uncovered (111) face of iridium, C atom (bonded to 3 H and S) of intact adsorbed MeSH, adsorbed at a surface density of 0.98 × 10¹⁴ per cm²; r2SCAN ΔSCF on r2SCAN+rVV10 geometries (remark: not checked against measurements); core-level C 1s binding-energy shift (relative to C bonded to 3 H and S in gaseous MeSH, after adding the adsorbate-free surface's work function) -1.22 eV; initial-state part of the C 1s shift (relative to C bonded to 3 H and S in gaseous MeSH, after adding the adsorbate-free surface's work function) 1.45 eV; final-state (screening) part of the C 1s shift (relative to C bonded to 3 H and S in gaseous MeSH, after adding the adsorbate-free surface's work function) -2.67 eV
a-SiO2 (4.1 Si-CH3/nm²), C atom (bonded to 2 H, C and Al; one of 3 alike) of intact adsorbed AlEt3, adsorbed at a surface density of 0.69 × 10¹⁴ per cm²; HSE06 ΔSCF on r2SCAN+rVV10 geometries (remark: not checked against measurements; one small patch, and a learned potential made the glass; at best metastable, as a reacted form is lower); C 1s CLS (ref. C bonded to 2 H, C and Al in AlEt3 gas) -1.74 eV
Si(100)-(2×1), with one H on each dimer atom, C atom (in CH3In; bonded to 3 H and In) of reacted InMe3 (split into CH3In (on Si) and 2 × CH3 (on Si)), coverage 0.85 per nm²; HSE06 ΔSCF on r2SCAN+rVV10 geometries (remark: not checked against measurements; other products may be lower); chemical shift ΔE_b of the C 1s core level relative to C with 3 H and one In as bonded neighbours in an isolated In(CH3)3 molecule -1.05 eV
uncovered (0001) face of cobalt, C atom (in C2H5; bonded to 3 H and C) of reacted GaEt3 (split into C4H10Ga (on Co) and C2H5 (on Co)), adsorbed at a surface density of 1.19 × 10¹⁴ per cm²; PBEsol ΔSCF on r2SCAN+rVV10 geometries (remark: not checked against measurements; other products may be lower); C 1s XPS chemical shift from C bound to 3 H and one C in gas-phase Ga(C2H5)3, with the work function of the surface before adsorption added -0.86 eV
bare RuAl(110), C atom (in C10H9Co2O4; bonded to O and Co, and to 2 Ru and Al of the surface) of reacted dicobalt hexacarbonyl tert-butylacetylene (split into C10H9Co2O4 (on Al and Ru), 2 × CO (on Ru) and H (on Ru)), coverage 1.00 per nm²; r2SCAN ΔSCF on r2SCAN+rVV10 geometries (remark: not checked against measurements; other products may be lower); core-level C 1s binding-energy shift (relative to C bonded to O and Co in gaseous CCTBA, after adding the adsorbate-free surface's work function) -3.24 eV; initial-state part of the C 1s shift (relative to C bonded to O and Co in gaseous CCTBA, after adding the adsorbate-free surface's work function) -0.23 eV; final-state (screening) part of the C 1s shift (relative to C bonded to O and Co in gaseous CCTBA, after adding the adsorbate-free surface's work function) -3.01 eV
Mo(110), with half a layer of O in threefold hollows (2×1), C atom (in C2H5O; bonded to 3 H and C) of reacted Si(OEt)4 (split into C6H15O3Si (on Mo and O) and C2H5O (on Mo)), coverage 0.89 per nm²; RPBE ΔSCF on r2SCAN+rVV10 geometries (remark: not checked against measurements; other products may be lower); core-level C 1s binding-energy shift (relative to C bonded to 3 H and C in gaseous Si(OEt)4, after adding the adsorbate-free surface's work function) -0.48 eV
surface-hydroxylated m-HfO2(-111) (2.3 OH_t and 2.3 OH_br per nm²), C atom (bonded to O and Mo, and to O of the surface) of intact adsorbed Mo(CO)6, adsorbed at a surface density of 0.76 × 10¹⁴ per cm²; r2SCAN ΔSCF on r2SCAN+rVV10 geometries (remark: not checked against measurements; a bond of the surface opens; less sure, as electrons probably drifted into a level that the hole pulls down); core-level C 1s binding-energy shift (relative to C bonded to O and Mo in gaseous hexacarbonylmolybdenum) -1.23 eV; final-state (screening) part of the C 1s shift (relative to C bonded to O and Mo in gaseous hexacarbonylmolybdenum) -1.34 eV
uncovered (110) face of tantalum, C atom (in CH3O; bonded to 3 H and O) of reacted MeOH (split into CH3O (on Ta) and H (on Ta)), adsorbed at a surface density of 0.81 × 10¹⁴ per cm²; RPBE ΔSCF on r2SCAN+rVV10 geometries (remark: not checked against measurements; other products may be lower); core-level C 1s binding-energy shift (relative to C bonded to 3 H and O in gaseous MeOH, after adding the adsorbate-free surface's work function) -1.51 eV
hydroxylated monoclinic ZrO2 (-111) facet with 4.5 μ-OH groups per nm², C atom (in C12H33HfN4; bonded to 3 H and N; one of 4 alike) of reacted Hf(NEtMe)4 (turned into C12H33HfN4 (with H from the slab, on O and Zr)), adsorbed at a surface density of 0.75 × 10¹⁴ per cm²; PBEsol ΔSCF on r2SCAN+rVV10 geometries (remark: not checked against measurements; other products may be lower); C 1s binding energy shift vs. C bound to 3 H and N in gaseous TEMAH -0.51 eV
TiN(100) (clean surface), C atom (bonded to 2 H, C and I) of intact adsorbed EtI, adsorbed at a surface density of 0.86 × 10¹⁴ per cm²; r2SCAN ΔSCF on r2SCAN+rVV10 geometries (remark: not checked against measurements); core-level C 1s binding-energy shift (relative to C bonded to 2 H, C and I in gaseous EtI, after adding the adsorbate-free surface's work function) -3.80 eV; initial-state part of the C 1s shift (relative to C bonded to 2 H, C and I in gaseous EtI, after adding the adsorbate-free surface's work function) 0.20 eV; final-state (screening) part of the C 1s shift (relative to C bonded to 2 H, C and I in gaseous EtI, after adding the adsorbate-free surface's work function) -4.00 eV
O(2×2)/Ru(0001) surface with hcp-site O at 1/4 ML coverage, C atom (bonded to O and Ru, and to 3 Ru of the surface; one of 2 alike) of intact adsorbed RuCpEt(CO)2, adsorbed at a surface density of 0.99 × 10¹⁴ per cm²; PBEsol ΔSCF on r2SCAN+rVV10 geometries (remark: not checked against measurements; at best metastable, as a reacted form is lower); core-level C 1s binding-energy shift (relative to C bonded to O and Ru in gaseous RuCpEt(CO)2, after adding the adsorbate-free surface's work function) -1.72 eV
uncovered (111) face of copper, C atom (in C4FeO4; bonded to O and Fe, and to Cu of the surface; one of 2 alike) of reacted Fe(CO)5 (split into C4FeO4 (on Cu) and CO (on Cu)), adsorbed at a surface density of 1.14 × 10¹⁴ per cm²; PBEsol ΔSCF on r2SCAN+rVV10 geometries (remark: not checked against measurements; other products may be lower); core-level C 1s binding-energy shift (relative to C bonded to O and Fe in gaseous Fe(CO)5, the mean over its unlike such atoms, after adding the adsorbate-free surface's work function) -3.13 eV
uncovered (110) face of tungsten, C atom (bonded to O and Mo, and to 3 W of the surface; one of 3 alike) of intact adsorbed Mo(CO)6, adsorbed at a surface density of 0.88 × 10¹⁴ per cm²; RPBE ΔSCF on r2SCAN+rVV10 geometries (remark: not checked against measurements; at best metastable, as a reacted form is lower); C 1s core-level shift (work function of the adsorbate-free surface added) with respect to C bound to O and Mo in gaseous molybdenum hexacarbonyl -3.79 eV
amorphous Al2O3 surface at a coverage of 7.2 F atoms per nm², C atom (in C2H6In; bonded to 3 H and In; one of 2 alike) of reacted InMe3 (split into C2H6In (on F) and CH3 (on Al)), adsorbed at a surface density of 0.90 × 10¹⁴ per cm²; PBEsol ΔSCF on r2SCAN+rVV10 geometries (remark: not checked against measurements; one small patch, and a learned potential made the glass; the surface is metastable, as it has a lower form; other products may be lower); chemical shift ΔE_b of the C 1s core level relative to C with 3 H and one In as bonded neighbours in an isolated In(CH3)3 molecule 1.60 eV
bare NiSi(010), in the setting Pnma, whose b is the shortest axis, C atom (in CH3In; bonded to 3 H and In) of reacted InMe3 (split into CH3In (on Ni and Si) and 2 × CH3 (on Si)), coverage 0.89 per nm²; PBEsol ΔSCF on r2SCAN+rVV10 geometries (remark: not checked against measurements; the thin slab distorts; the surface is metastable, as it has a lower form; other products may be lower); C 1s binding energy shift with respect to C bound to 3 H and one In in gaseous trimethylindium after addition of the adsorbate-free substrate's work function -1.03 eV
β-Si3N4 (0001) with surface densities of 6.0 nm⁻² for NH2 and 6.0 nm⁻² for NH, C atom (in C2H5Zn; bonded to 3 H and C) of the adsorbed product of the step N-H* + ZnEt2 → N-ZnEt* + C2H6, adsorbed at a surface density of 0.67 × 10¹⁴ per cm²; PBEsol ΔSCF on r2SCAN+rVV10 geometries (remark: not checked against measurements; the product may have lower forms); core-level C 1s binding-energy shift (relative to C bonded to 3 H and C in gaseous ZnEt2) -1.64 eV